Calculated properties

The Ag_Mg defect in magnesium oxide (charge +1, spin 1, about Oh symmetry, nucleus: Mg with 6 O at 2.08 to 2.13 Å, 3.01 Å from the atom with the most spin, mean of 12 alike) was studied in PBEsol on HSE06 geometries, where its Voronoi spin population of the atom equals -0.002 electrons.
Within PBEsol ΔSCF on r²SCAN+rVV10 geometries, a surface Sn atom (bonded to 5 O, and to O of the adsorbate; 1.4 Å below the adsorbate-free surface's top heavy atom; one of 2 alike) beside reacted acetylacetone (enol) (split into C5H7O2 (on Sn) and H (on O)) on bare rutile SnO2(110) (coverage 0.78 per nm²) (remark: its lab check passed, but had no case like this; its calibration, in a metal, may not carry over; other products may be lower) is found to have an E_B(Sn 3d5/2) (adsorbate-free surface E_vac = 0, calibrated to one experimental line) of 492.79 eV.
An O atom (in C9H21O3Ti; bonded to C and Ti, and to Hf of the surface) of the adsorbed product of the step O-H* + Ti(OiPr)4 → O-Ti(OiPr)3* + iPrOH on (001)-oriented monoclinic HfO₂ after surface hydroxylation (7.6 × 10¹⁴ OH/cm² in bridging sites) (coverage 0.95 per nm²) was studied in HSE06 ΔSCF on r²SCAN+rVV10 geometries (remark: not checked against measurements; the product may have lower forms), where its ΔE_B O 1s vs. gas-phase Ti(OiPr)4 O bonded to C and Ti equals 0.02 eV.
Within r²SCAN+rVV10, a Cu atom (in C5H7CuO2; bonded to 2 O, and to 2 W of the surface) of the adsorbed product of the step Cu(acac)2 → Cu(acac)* + acac* on pristine W(110) (coverage 0.88 per nm²) (remark: the product may have lower forms) is found to have a smallest bond length d(Cu–O) of 1.97 Å, a largest bonded Cu–O distance of 2.00 Å, a shortest adsorbate–surface Cu–W distance of 2.53 Å, a longest adsorbate–surface Cu–W bond of 2.60 Å and a vertical distance above the highest heavy atom of the adsorbate-free surface of 2.0 Å.